[DFT-r2SCAN] InGa3As3Sb (No. 6), at the lattice parameters of InGa3P3Sb: minimum optical phonon frequency ω_min at the Γ point (imaginary modes negative) = 31.99 cm⁻¹
[DFT-PBEsol] Ta3W6Ti2Nb (No. 71) (remark: without LO-TO splitting): highest phonon wavenumber at q = 0 (without LO–TO splitting) = 280 cm⁻¹
[MACE-MPA-0 (machine-learned potential)] Sc6Lu2InS3 (C2/m): E_form = -0.98 eV per atom
[SevenNet-l3i5 (machine-learned potential)] GaSiIO6 (No. 149) (remark: without LO-TO splitting): highest phonon wavenumber at q = 0 (without LO–TO splitting) = 632 cm⁻¹
[rVV10] CaSnI4 (No. 12): minimum optical phonon frequency ω_min at the Γ point (imaginary modes negative) = 32.01 cm⁻¹
[DFT-PBEsol] K2Na2HgAs2 (No. 166) (remark: doubtful): static εr = 9.1
[DFT-r2SCAN] ScPd2In2 (No. 164): lattice parameter a = 4.579 Å, cell length c = 5.481 Å, D_calc = 8.134 g/cm3, ⟨dNN⟩ = 2.731 Å
[DFT-r2SCAN] Si7Ge (No. 121): D_calc = 2.739 g/cm3, ⟨dNN⟩ = 2.359 Å, lattice parameter a = 5.465 Å, cell length c = 10.93 Å, mean distance d_avg of the 4 nearest atoms from the Ge site = 2.397 Å
[DFT-r2SCAN] NaTlSeTe (No. 24): electron effective mass = 0.21 m_e
[DFT-HSE06] Co4Al3Ge (No. 123) (remark: doubtful): minimum optical phonon frequency ω_min at the Γ point (imaginary modes negative) = 99.98 cm⁻¹
[DFT-r2SCAN] Co4Zn (No. 87), pressure: 16 GPa: relative change in volume ΔV/V0 = -6.986 %
[DFT-r2SCAN] LaSc2Ga3 (No. 123), -1.6% (001) biaxial strain: lattice strain perpendicular to the (001) planes = 1.610 %
[PET-OMAD-S (machine-learned potential)] ZnHfN2 (I41/amd): E_form = -1.06 eV per atom
[DFT (LDA)] BiSbSTeSe (Cm), +2% biaxial strain in the (100) plane, other dimensions held (remark: doubtful: the k-points may have missed a band edge, or a crossing of bands): computed Eg = 0.35 eV
[DFT-PBEsol] AcAgOTe (No. 129): c13 = 49.27 GPa, c33 = 70.24 GPa, c44 = 30.49 GPa, Voigt-Reuss-Hill Poisson ratio ν_VRH = 0.296, isotropic aggregate VP = 3.503 km/s, isotropic aggregate VS = 1.885 km/s
[DFT-PBEsol] Ba2Au2SnAs (P-6m2): product of resistivity and electron mean free path along the c direction = 131.2 10⁻¹⁶ Ω m²